{"compound": "gas-phase dissociation TaO(OMe)2⁺ → Ta(OMe)2⁺ + O", "method": "ωB97M-V//ωB97X-D3(BJ)", "remark": "not checked against measurements; a ground state's spin is unsure", "ΔE of dissociation at 0 K [eV]": 6.95}